Computed values

amorphous SiO₂ with 4.1 OH groups/nm², surface O atom (bonded to Si, and to C of the adsorbate; 2.1 Å below the adsorbate-free surface's top heavy atom) beside reacted butanal (inserted into a surface Si-O bond), coverage = 0.69/nm2 | HSE06 ΔSCF on r2SCAN+rVV10 geometries (remark: its lab check passed, but had no case like this; one small patch, and a learned potential made the glass; the surface is metastable, as it has a lower form; other products may be lower) | O 1s XPS binding energy referred to the vacuum level of the surface before adsorption and calibrated to a single measured peak: 538.20 eV | ΔE_B(O 1s) relative to the substrate line: 0.03 eV